rhombohedral YScPd4Sn2(11-20) surface [R-3m], 6.9 Å film
functional: OFR2
remark: doubtful: it includes the strain energy of another functional's geometry
E_surf: 1.21 J/m^2